r2SCAN meta-GGA run on ordered TiSi₀.₅Ge₁.₅ (Cm, monoclinic) finished: volume = 17.7 Å³ per atom